Calculated properties

According to HSE06, Ba1 F7 Ni1 Zn1 [P21/c] has a calculated Eg (direct) of 2.94 eV. At the HSE06 level, Fe1 Na1 O3 Yb1 [C2/m] shows a calculated Eg (direct) of 2.16 eV. At the r²SCAN+rVV10 level, ordered Rb0.5Li0.5Br0.5Cl0.5 [Cmcm] shows a calculated Eg (direct) of 5.36 eV. At the HSE06 level, lorenzenite (Na2Ti2Si2O9) shows a calculated Eg (direct) of 5.16 eV and a calculated energy gap including spin-orbit interaction of 5.09 eV. According to HSE06, SrAcOsO6 [P-31c] has a calculated Eg (direct) of 1.08 eV. According to r²SCAN+rVV10, Ba1 Cl8 Pb1 Sn2 [P-1] has a calculated Eg (direct) of 3.68 eV and a calculated energy gap including spin-orbit interaction of 3.09 eV. At the HSE06 level, C2 Cl4 O2 [P21/c] shows a calculated Eg (direct) of 6.33 eV and a calculated energy gap including spin-orbit interaction of 6.33 eV. According to HSE06, Au1 Li1 S1 [Fddd] has a calculated Eg (direct) of 2.22 eV, a calculated energy gap including spin-orbit interaction of 1.90 eV and a calculated lowest direct energy gap with spin–orbit effects of 1.90 eV. According to r²SCAN, Ca1 Ge1 Sr1 [Pnma] has a calculated Eg (direct) of 0.76 eV. According to HSE06, SrGeV2O8 [C2/m] has a calculated Eg (direct) of 4.98 eV and a calculated energy gap including spin-orbit interaction of 4.61 eV. At the HSE06 level, Cl4 Ir1 K1 [C2/c] shows a calculated Eg (direct) of 3.65 eV, a calculated energy gap including spin-orbit interaction of 3.46 eV and a calculated lowest direct energy gap with spin–orbit effects of 3.50 eV. According to HSE06, Ir1 O4 Pt1 [I41md] has a calculated Eg (direct) of 1.23 eV.